{"formula": "Si(111), with one F on each top Si atom", "case": "etch step (*Si)2SiF2 + Br(g) → (*Si)SiBrF2 + *Si• (Br• breaking the Si-Si back bond; once the site has reacted with 1 F2), 1.15 nm² cell", "xc": "r²SCAN+rVV10", "remark": "this method missed its lab check on barriers; an adsorbed atom starts beneath the surface; no saddle was found; semilocal DFT tends to lower or remove radicals' barriers; the barrier from the intact adsorbed state is unknown; the path was followed in a higher electronic state", "barrier height measured from the initial state of the reaction path [eV]": 0.00}
{"formula": "otherwise adsorbate-free InN(10-10) surface", "case": "reaction SiH3* → SiH2* + H* (decomposition of an adsorbed fragment; the group's H moves to a surface N atom that is two bonds from its site, and its Si atom bonds to a surface In atom that is three or more bonds from its site) at two bonded surface atoms (In-H and N-SiH3), 1.61 nm² supercell", "xc": "RPBE//r²SCAN+rVV10", "remark": "r2SCAN+rVV10 missed its lab check on barriers", "energy barrier [eV]": 1.12}
{"formula": "germanium (100)-(2×1) with a single chlorine on each dimer atom", "case": "etch step Br(g) → Br (on the site's own Ge), with none of the surface's bonds parted (the first reaction of Br• near the Ge-Ge dimer bond of (*Ge)2(*GeCl)GeCl), 1.28 nm² supercell", "xc": "HSE06-D3(BJ)//r²SCAN+rVV10", "remark": "this method missed its lab check on barriers; a barrierless path may exist; another bond may react more easily; its electronic state is in doubt; semilocal DFT tends to lower or remove radicals' barriers; the etchant has already bound at the start; the saddle may be that of another motion", "barrier height measured from the initial state of the reaction path [eV]": 0.17}
{"formula": "amorphous SiO2 with an OH coverage of 4.1 nm⁻²", "case": "etch step (*O)SiF3 + HF(g) + NH3(g) → *OH + NH3(g) + SiF4(g) (HF breaking the last Si-O back bond, with NH3 as the proton's relay; once the site has reacted with 1 HF), bonded neighbors of one Si in the initial state: F (1.56 Å), F (1.57 Å), F (1.57 Å), O (1.59 Å), lateral cell area 1.45 nm²", "xc": "ωB97M-V//r²SCAN+rVV10 with a CCSD(T) cluster correction", "remark": "r2SCAN+rVV10 missed its lab check on barriers; a barrierless path may exist; a higher saddle may lie on the way; one patch of a glass that a learned potential made; one site of one small amorphous model; the saddle covers only a later part of the step; the surface is metastable, as it has a lower form", "E(TS) − E(adsorbed state) [eV]": 0.50, "TS energy relative to separated reactants [eV]": -0.88}
{"formula": "GaAs(110), with one OH on each top Ga and one H on each top As", "case": "etch step *Ga + *OH + HF(g) + NH3(g) → *Ga-F + H2O(g) + NH3(g) (HF turning OH into H2O, with NH3 as the proton's relay), 1.35 nm² cell", "xc": "ωB97M-V//r²SCAN+rVV10", "remark": "not checked against measurements; a lower path may exist; the surface is metastable, as it has a lower form", "E(TS) − E(adsorbed state) [eV]": 0.21, "TS energy relative to separated reactants [eV]": -0.97, "transition-state energy relative to the adsorbed products [eV]": 0.55, "effective activation energy E_a,eff (largest uphill climb from any state to a later one, desorption included) [eV]": 1.14}
{"formula": "β-Si3N4(0001) with 6.0 Cl and 6.0 NH per nm²", "case": "etch step (*N)2(*NH)SiCl + HCl(g) + H2O(g) → (*N)2SiCl2···*NH2 + H2O(g) (HCl adding across the Si-N back bond (to *NH), with H2O as the proton's relay), 1.50 nm² cell", "xc": "rev-vdW-DF2//r²SCAN+rVV10", "remark": "r2SCAN+rVV10 missed its lab check on barriers; a higher saddle may lie on the way; a lower path may exist", "E_act (adsorbed reactants → TS) [eV]": 1.97, "barrier height relative to the separated reactants [eV]": 1.41, "back-reaction barrier from an intermediate [eV]": 0.45, "largest forward energy span between any two states of the reaction profile, including desorption [eV]": 2.21}
{"formula": "α-AlF3(01-12) at its fivefold-coordinated site", "case": "ligand transfer F* + SOCl2 → Cl* + SOFCl, which hands Cl to a top Al atom (originally bonded to 5 F), 1.92 nm² supercell", "xc": "RPBE//r²SCAN+rVV10", "remark": "r2SCAN+rVV10 missed its lab check on barriers; a higher saddle may lie on the way; a lower path may exist; the barrier may be largely the molecule's release from another site", "E(TS) − E(adsorbed state) [eV]": 1.42, "TS energy relative to separated reactants [eV]": 1.05, "transition-state energy relative to the adsorbed products [eV]": 0.10}
{"formula": "2 × 1 H-covered (001) surface of cubic 3C-SiC", "case": "reaction SiHCl(g) + H* → SiH2Cl* (insertion in a surface bond) at a surface Si atom, 1.52 nm² supercell", "xc": "ωB97M-V//r²SCAN+rVV10", "remark": "not checked against measurements", "barrier height referenced to the adsorbed state [eV]": 0.27, "transition state energy with respect to the isolated reactants [eV]": -0.33, "backward reaction barrier [eV]": 1.64}